DFT results

Formula  Symmetry  Case  Theory  Remark  Result
orthorhombic Al2Te2Se  Imm2  neutral Se vacancy (V_Se), at the Se-rich extreme  r2SCAN+rVV10  -  formation energy 2.56 eV
triclinic Sr12HgCo5Si12O42  P1  -  r2SCANh  the magnetic order is undecided  net magnetic moment 0.04 μB/atom